Simulation summary

substitutional N at the O site in amorphous InGaZnO$_{4}$, O site with bonds of 1.86 Å to Ga, 2.17 Å to In, and 2.18 and 2.19 Å to Zn before substitution by HISS (remark: a learned potential made the glass; not checked against measurements, and a related check on crystals missed; one site in one model) → reaction energy E$_{r}$ for occupying the vacant O site from ½N$_{2}$ (charge state going from 0 to -1, electron chemical potential at the CBM, negative if downhill) -0.43 eV, reaction energy E$_{r}$ for occupying the vacant O site from ½N$_{2}$ (charge state going from +2 to -1, electron chemical potential at the CBM, negative if downhill) -1.20 eV